Computed values

## amorphous SiO$_{2}$ with 4.1 × 10¹⁴ Si-CH$_{3}$ groups/cm², etch step (*O)3Si(CH3) + H2O(g) → (*O)3Si(OH) + CH4(g) (H2O replacing CH3), surface Si with pre-reaction bonds to O of 1.62, 1.64 and 1.67 Å and to C of 1.85 Å, of which the 1.85 Å one breaks, lateral cell area 1.45 nm²
RPBE//r2SCAN+rVV10 results
remark: not checked against measurements; one patch of a glass that a learned potential made; one site of one small amorphous model
reactant adsorption energy (negative if bound): -0.05 eV

## Si(111), with one F on each top Si atom, etch step (*Si)3SiF + HF(g) → (*Si)2SiF2 + *SiH (HF breaking the Si-Si back bond), 1.15 nm² cell
r2SCAN+rVV10 results
remark: not checked against measurements
adsorption energy before reaction (negative if bound): -0.17 eV
E(product) − E(separated reactants): -0.58 eV